DFT results

AuAg₄Ga intermetallic (Amm2) / r2SCAN / cell length a 4.722 Å / lattice constant b 2.884 Å / unit-cell edge length c 15.07 Å
cobalt germanide (Co₂Ge) (P4/nmm) / PBEsol / cell length a 3.491 Å / unit-cell edge length c 5.828 Å
hafnium titanium telluride (Hf₃TiTe₈), sheet / r2SCAN / cell length a 7.915 Å / geometric thickness (center to center of the outermost atoms) 3.523 Å
HfPt₂S₃Se₃ (Cm) / HSE06+D3 / cell length a 18.14 Å / lattice constant b 3.623 Å / unit-cell edge length c 5.910 Å / mass density 7.711 g/cm^3 / mean nearest-neighbour (NN) spacing 2.443 Å / β (conventional cell) 91.69 °
full-Heusler MnCo₂Al, Fe_Al, 1 in 8 / r2SCAN / cell length a 5.662 Å / average of the 8 shortest interatomic distances from the doping site 2.414 Å / lattice volume change on a per-atom basis 0.036 %
Nb5Sn (C2/m) / r2SCAN / cell length a 4.626 Å / lattice constant b 13.80 Å / unit-cell edge length c 3.480 Å
L12 Fe₃Pt, Sn_Pt, 1 in 8 / PBEsol / cell length a 3.677 Å / average of the 12 shortest interatomic distances from the doping site 2.633 Å / lattice volume change on a per-atom basis 0.290 %
lanthanum copper manganese germanide (La₂Cu₃MnGe₄) (C222), In_Ge (site 1 of 3), 1 in 12 / r2SCAN / cell length a 6.050 Å / lattice constant b 6.030 Å / unit-cell edge length c 10.31 Å / average of the 4 shortest interatomic distances from the doping site 2.603 Å / lattice volume change on a per-atom basis 1.264 %
LaY₂In₆ intermetallic (P6/mmm) / r2SCAN / cell length a 8.556 Å / unit-cell edge length c 3.723 Å / mass density 7.075 g/cm^3 / mean nearest-neighbour (NN) spacing 3.007 Å / minimum interatomic distance 2.807 Å
SnGe₄Si₇ (P3m1) / r2SCAN / cell length a 3.962 Å / unit-cell edge length c 19.43 Å
AuCuSn₃ intermetallic (P-1) / PBEsol / cell length a 3.982 Å / lattice constant b 7.163 Å / unit-cell edge length c 7.693 Å
HfZr7N8 (C2/m), F substituting for N (site 4 of 4), 1 in 24 / r2SCAN / cell length a 5.626 Å / lattice constant b 3.247 Å / unit-cell edge length c 21.29 Å / average of the 6 shortest interatomic distances from the doping site 2.492 Å / lattice volume change on a per-atom basis 0.855 %
Sr₂CaAu intermetallic (Cmcm), Na_Ca, 1 in 6 / r2SCAN / cell length a 4.239 Å / lattice constant b 13.94 Å / unit-cell edge length c 10.39 Å / average of the 2 shortest interatomic distances from the doping site 3.082 Å / lattice volume change on a per-atom basis -0.743 %
φ-AgIn₂ (I4/mcm), Au_Ag, 1 in 8 / r2SCAN (remark: doubtful: the k-mesh, or the interpolation on it, may be too coarse) / cell length a 6.909 Å / unit-cell edge length c 5.625 Å
HfFe₄Pt intermetallic (F-43m), vanadium on the hafnium site, 1 in 4 / PBEsol (remark: doubtful) / cell length a 6.701 Å / average of the 16 shortest interatomic distances from the doping site 2.771 Å / lattice volume change on a per-atom basis -2.272 %
GeSi₆ (I4₁/amd), Ga_Si (site 1 of 3), 8.33% Ga / r2SCAN / cell length a 3.862 Å / unit-cell edge length c 38.91 Å / average of the 4 shortest interatomic distances from the doping site 2.442 Å / lattice volume change on a per-atom basis 1.172 %
Au₅SiSb (P4/mmm), Pt_Au (12-fold site), 1 in 20 / r2SCAN / cell length a 4.261 Å / unit-cell edge length c 7.206 Å / average of the 12 shortest interatomic distances from the doping site 2.989 Å / lattice volume change on a per-atom basis -0.552 %
sodium lanthanum titanium oxide (NaLaTi₂O₆) (R3) / r2SCAN / cell length a 5.469 Å / unit-cell edge length c 13.39 Å
cadmium mercury zinc telluride (CdHg₃Zn₃Te₇) (R3m) / r2SCAN / cell length a 4.500 Å / unit-cell edge length c 77.63 Å
Cd₂Hg₂SSe₃ (Pm), Cl_Se (site 1 of 3), 1 in 12 / r2SCAN / cell length a 7.087 Å / lattice constant b 4.325 Å / unit-cell edge length c 7.491 Å / average of the 4 shortest interatomic distances from the doping site 2.911 Å / lattice volume change on a per-atom basis 1.408 %
TiNiSi-type YPdAl / r2SCAN / cell length a 6.942 Å / lattice constant b 4.447 Å / unit-cell edge length c 7.702 Å
In₇Al intermetallic (Fm-3m) / r2SCAN / cell length a 9.292 Å
Th3P4-type U₃Sb₄, Zr_U, 1 in 12 / PBEsol / cell length a 8.926 Å / average of the 8 shortest interatomic distances from the doping site 3.039 Å / lattice volume change on a per-atom basis -0.822 %
NpOS (P4/nmm), P_S, 1 in 8 / PBEsol / cell length a 3.735 Å / unit-cell edge length c 6.606 Å / average of the 13 shortest interatomic distances from the doping site 3.015 Å / lattice volume change on a per-atom basis -0.274 %
MnSnS4 (P2/m) / rVV10 / cell length a 5.511 Å / lattice constant b 3.587 Å / unit-cell edge length c 6.281 Å / mass density 4.037 g/cm^3 / mean nearest-neighbour (NN) spacing 2.428 Å / β (conventional cell) 90.44 °
stannite Cu₂HgSnTe₄, Cd_Sn, 1 in 4 / r2SCAN / cell length a 6.216 Å / unit-cell edge length c 12.46 Å / average of the 4 shortest interatomic distances from the doping site 2.800 Å / lattice volume change on a per-atom basis -0.665 %
filled skutterudite BaFe₄Sb₁₂, Os_Fe, 1 in 8 / PBEsol / cell length a 9.137 Å / average of the 6 shortest interatomic distances from the doping site 2.618 Å / lattice volume change on a per-atom basis 1.117 %
Y₂Ir₄GeSi₃ (P-4m2) / r2SCAN / cell length a 4.138 Å / unit-cell edge length c 9.826 Å
Rb₄SiO₄ (P-1) / r2SCAN / cell length a 6.740 Å / lattice constant b 6.860 Å / unit-cell edge length c 9.283 Å / mass density 3.983 g/cm^3 / mean nearest-neighbour (NN) spacing 2.136 Å / average distance from Si to its 4 nearest neighbors 1.659 Å
NdFe4Al8 (I4/mmm) / PBEsol / cell length a 8.653 Å / unit-cell edge length c 4.964 Å; vs expt.: a = 8.78, c = 5.04 Å (ThMn12 type, X-ray diffraction)
Li2PbF6 (P-31m) / PBEsol / cell length a 5.041 Å / unit-cell edge length c 4.675 Å / mass density 5.409 g/cm^3 / mean nearest-neighbour (NN) spacing 2.020 Å / minimum interatomic distance 2.011 Å; vs expt.: a = 5.01, c = 4.66 Å (Li2ZrF6 type)
K₂HTiF₇ (P2₁/m) / HSE06 / cell length a 6.159 Å / lattice constant b 6.027 Å / unit-cell edge length c 9.240 Å